Task: estimate the rev-vdW-DF2 on r²SCAN+rVV10 geometries result for one He atom in SiOₓ glass (x = 1.75, simulated as Si₄₀O₇₀) (remark: not checked against measurements; the glass is a bond-switching model; in some cells a structure isn't fully relaxed).
Answer: median lowest-site insertion energy E_ins (5 cells, free-gas reference, negative = bound) -0.06 eV